[PET-OMAD-S (machine-learned potential)] tetragonal PbMgO2 (space group P4/nmm), [001] axis strained uniaxially by +1.6%: V/N = 18.1 Å³ per atom
[r²SCAN] monoclinic NbTaLa2O8 (space group C2): V/N = 13.8 Å³ per atom
[PBE] monoclinic Zr3CN2 (space group C2/m), C2/m ordering, 50% unlike pairs: V/N = 12.5 Å³ per atom
[PBEsol] cubic Co2CaSe4 (space group Fd-3m): V/N = 20.7 Å³ per atom